Simulation summary

Compound & Space group & System & Theory & Remark & Effective mass of electrons [m_0] \\
\hline
PtSe₄Zr & P2₁/m & - & LDA & doubtful: the gap is so narrow that the bands may be inverted & 0.69 \\
GeMgO₄Sn₂ & - & 2D sheet, +1.6% uniaxial strain along a shortest lattice vector, other dimensions held & GGA-PBEsol & - & 0.60 \\
magnesium sulfate & Cmcm & -1.5% uniaxial strain along [010] & GGA-PBEsol & - & 0.50 \\
wurtzite aluminum nitride & - & -1.6% uniaxial strain along [0001] & PBEsol+D3 & - & 0.38 \\